formula	space group	functional	result
Bi₂BaO₄	R3̄m	vdW-DF3-opt1	hole eff. mass (directional harmonic avg.) 1.065 m0
ordered Hg₀.₈Zn₀.₂S	I4̄m2	vdW-DF-cx	atomic volume 24 Å^3/atom
AuAgBeGeO₄	I4̄	vdW-DF3-opt2	N(E) within ~0.4 eV of E_F 0.340 states/eV per atom
ordered Mg₀.₂Zn₀.₈S	I4̄m2	GGA-PBEsol	theoretical E_g 2.2 eV